Simulation summary

rhombohedral MoW$_{4}$ (R$\bar{3}$m), (0001) surface, slab thickness = 13.6 Å by PBEsol => mean nearest-neighbor separation 2.627 Å, geometric slab thickness excluding atomic radii 12.20 Å, shortest interatomic distance 2.482 Å
PdPtSe$_{2}$Te$_{2}$, nanosheet by MS2 (remark: doubtful) => VBM depth below vacuum 5.27 eV